Simulation summary

formula  symmetry  functional  volume [Å³ per atom]
cubic TaIn₃Se₄  #217  r²SCAN+rVV10  29.5